{"formula": "SrRuSi3", "sg": "I4mm", "case": "neutral vacant ruthenium site, 25-atom cell, chemical potentials of the pure elements", "xc": "r²SCAN", "defect formation energy [eV]": 1.95}
{"formula": "ordered In0.6Al0.4P(100) surface", "sg": "C2/m", "case": "16.2 Å thick film", "xc": "PBEsol", "mean distance to the nearest neighbour [Å]": 2.508, "distance between the film's outermost nuclei [Å]": 15.33, "shortest distance between two atoms [Å]": 2.286}
{"formula": "KC", "sg": "I41/acd", "case": "boron at the carbon position, 1 in every 16 substituted", "xc": "WC", "remark": "doubtful: it includes the strain energy of another functional's geometry", "substitution energy [eV]": 2.08}
{"formula": "In4Ga3As6Sb", "sg": "R3m", "case": "neutral vacant indium site (site 4 of 4), 42 atoms per supercell", "xc": "HSE06", "computed gap between filled and empty levels [eV]": 0.000}